Calculated properties

formula  symmetry  system  theory  remark  calculated minimum vertical band gap [eV]
Cd₃PbTe₄  Amm2  -  DFT-PBEsol  doubtful: the gap is so narrow that the bands may be crossed or inverted  0.846
SrMg₂N₂  P3̄m1  -3.6% biaxial strain in the (0001) plane, other dimensions held  PBE0  -  3.799
In₂SeS  Pmn2₁  -0.8% biaxial strain in the (001) plane  DFT-PBE  -  1.475
HfPtS₄  P2/m  -1.5% biaxial strain in the (100) plane  r²SCAN+D3(BJ)  -  1.169